DFT results

Formula; Space group; Case; Method; Remark; Result
InGaZnO4 (IGZO); P2/m, No. 10; substitutional Ir impurity at the Ga site, Ga and Zn ordered in rows, charge 0, spin 1, about Cs symmetry, nucleus: In with 6 O at 2.15 to 2.23 Å, 3.65 Å from the atom with the most spin, mean of 2 alike; DD-PBE0 on HSE06 geometries; -; "quadrupolar coupling constant CQ of ¹¹⁵In 157 MHz; net unpaired spin inside the atomic Voronoi polyhedron 0.000 electrons"
a-Al2O3 with OH coverage of 7.2 nm⁻²; -; "C atom (bonded to H, 2 C and Ru; one of 5 alike) of intact adsorbed RuCpEt(CO)2, coverage = 0.90/nm2"; PBEsol ΔSCF on r2SCAN+rVV10 geometries; "not checked against measurements; one small patch, and a learned potential made the glass; the surface is metastable, as it has a lower form"; core-level C 1s binding-energy shift (relative to C bonded to H, 2 C and Ru in gaseous RuCpEt(CO)2) -0.50 eV
Ru(hfac)2(CO)2 adsorbed on Ru(0001) precovered with 15.7 Zn per nm²; -; 1.59 nm² cell, hfac: hexafluoroacetylacetonate; r2SCAN+rVV10//rev-vdW-DF2; the same calculation in rev-vdW-DF2 missed its lab check on clean surfaces; adsorption energy ΔE_ads (exothermic negative) -0.64 eV
N on Si's site with added H near the interface of nitrided SiO2 on 4H-SiC(11-20); -; d = 2.3 Å into 4H-SiC from interface 1; r2SCAN meta-GGA; "one site in one model; includes a wider rearrangement of the stack; the passivant doesn't stay bonded at the defect; its depth differs with its charge; not checked against measurements"; "dissociation energy for release of a free H atom, defect charge q = +1 in both initial and final states 2.09 eV; H binding energy Eb (vs. free atom, positive = bound, EF at the 4H-SiC VBM) 3.00 eV"
bulk solid MgO; Fm-3m; etch reaction MgO(s) + 2 HCl(g) + DME(g) → MgCl2(DME)(g) + H2O(g) (DME = 1,2-dimethoxyethane); r2SCAN+rVV10; -; net reaction energy per atom removed -0.39 eV
t-phase ZrO2 (space group P42/nmc) with 6.25 cation% Ca and 12.5 cation% Ta; -; σ = 0, single SQS configuration, Zr26Ta4Ca2O64; r2SCAN+rVV10; the cell is held, and may deform if free; "mean Born effective charge on Ta atoms 6.34 e; mean Born effective charge on Zr atoms 5.45 e; mean Born effective charge on Ca atoms 2.55 e; mean Born effective charge on O atoms -2.69 e"
HfZrO4; Pc; Ga on Hf's site next to Ti on Hf's site, polar orthorhombic phase, Hf and Zr in alternate (001) planes, charge 0, spin 1/2, about C1 symmetry, nucleus: O with 2 Hf at 2.06 to 2.13 Å and 1 Zr at 2.17 Å, 4.77 Å from the atom with the most spin; DD-PBE0 on HSE06 geometries; a lower, rearranged state exists; "¹⁷O isotropic hyperfine coupling constant -5.38 MHz; axial component of the ¹⁷O hyperfine tensor, (A∥ − A_iso)/2 -5.33 MHz; quadrupolar coupling constant χ of oxygen-17 1.08 MHz; net unpaired spin inside the atomic Voronoi polyhedron 0.030 electrons"
InAlP2; P-4m2, No. 115; substitutional Ir impurity at the Al site, Δμi = 0 for all elements, relative to the elemental phases; r2SCAN with HSE06 band edges; "a lower state may be missing; not checked against measurements"; "formation energy with the Fermi level at midgap 2.40 eV; energetically most favorable charge state, Fermi level halfway between VBM and CBM 0.00 e"
β-Si3N4; P63/m; C on Si's site next to Ti on Si's site, charge -2, atom: N with 1 C at 1.41 Å, 1 Si at 1.69 Å and 1 Ti at 1.92 Å, 1.4 Å from the defect; PBEsol ΔSCF on r2SCAN geometries; "such values missed their lab check; the ground state's spin is unsure"; "N 1s binding energy shift with respect to the corresponding site in the pristine bulk -1.40 eV; N 1s XPS chemical shift vs. the mean of all nitrogen sites in the defect-free crystal -1.31 eV"
Al(N(CH3)2)2(hfac) adsorbed on Al/Cu-terminated η2-CuAl(001) (axes b < c < a); -; hfac: hexafluoroacetylacetonate; detailed balance with unit sticking on RPBE//rev-vdW-DF2; the same calculation in rev-vdW-DF2 missed its lab check on binding energies; "base-10 logarithm of the desorption rate constant in s⁻¹ at 200 °C 9.7; base-10 logarithm of the desorption rate constant in s⁻¹ at 300 °C 11.7; base-10 logarithm of the desorption rate constant in s⁻¹ at 400 °C 13.1"
am-In2O3; -; "O atom (of a hydroxyl; neighbours In at 2.15 Å (which has 6 O), In at 2.25 Å (6 O), In at 2.27 Å (6 O); H at 0.992 Å; 0.99 Å from the defect) at interstitial H (charge +1; as a hydroxyl; nearest metals In at 2.6 Å, In at 2.6 Å, In at 2.6 Å, In at 2.7 Å and In at 2.8 Å), 1 eV broadening applied, energy calibrant: measured ZnO peak"; r2SCAN with a full core hole; "such values missed their lab check; a learned potential made the glass"; "O K-edge XANES onset energy at σ = 0.25 Mb 533.56 eV; normalized first moment of the O K-edge XAS spectrum over 528–548 eV 539.34 eV; E_peak (O K-edge XAS, peak 1 of 2) 534.8 eV; hν at the 2nd of 2 O K-edge absorption maxima 538.8 eV"
amorphous As2Se3; -; reaction As-Se + HCl → As-Cl + H-Se of one molecule with one As-Se bond, at one 2.4 Å bond picked as typical, with the attacked As bonded to 3 Se, and the leaving Se to 1 Se and 1 As at an angle of 97° to the bond; PBE0-D3(BJ) on r2SCAN+rVV10 geometries; "a learned potential made the glass; the highest of 2 saddles"; calculated electronic gap of the cell at k = 0 in the transition state (TS) 1.75 eV
an O vacancy near the interface of SiO2 on Si(001); -; 0.5 Å into the amorphous SiO2 from interface 1; HISS; "one site in one model; shallow levels aren't counted"; stable charge state throughout the Si band gap 0.00 e
C (carbon); Fd-3m, No. 227; substitutional Re atom, charge +1, spin 1, about Td symmetry, nucleus: C with 4 C at 1.54 to 1.56 Å, 2.97 Å from the atom with the most spin, mean of 12 alike; r2SCAN on HSE06 geometries; -; net unpaired spin inside the atomic Voronoi polyhedron 0.000 electrons
wurtzite GaN; P63mc; Cd on Ga's site next to S on N's site, charge +1, spin 1/2, about C1 symmetry, nucleus: Cd with 3 N at 2.10 to 2.21 Å and 1 S at 2.40 Å, part of the defect, 2.21 Å from the atom with the most spin; r2SCAN on HSE06 geometries; the isotropic part lacks core polarization; "¹¹¹Cd isotropic hyperfine coupling constant 255 MHz; ¹¹¹Cd dipolar hyperfine constant A_dip (A∥ = A_iso + 2A_dip) -28.2 MHz"
non-crystalline In–Ga–Zn oxide with [In]:[Ga]:[Zn] = 4:1:1; -; "Ga atom (neighbours O at 1.83, 1.90 and 1.94 Å; nearest metal In at 2.66 Å; 3.15 Å from the defect) with the most spin in its sphere at an O vacancy holding one H (charge 0; as H on metal; the missing O was bonded to 3 In; nearest metals In at 1.9 Å, In at 2.3 Å, In at 2.8 Å, In at 3.1 Å and Ga at 3.1 Å)"; LAK on r2SCAN geometries; "not checked against measurements; a learned potential made the glass; the structure isn't a minimum in HSE06; the isotropic part lacks core polarization; this form is never the stable one in HSE06"; "Ga-69 isotropic HFCC 1064 MHz; smallest-magnitude principal value of the ⁶⁹Ga hyperfine tensor 1004 MHz; ⁶⁹Ga HFC tensor principal value of intermediate magnitude 1011 MHz; principal ⁶⁹Ga HFCC (largest in magnitude) 1178 MHz"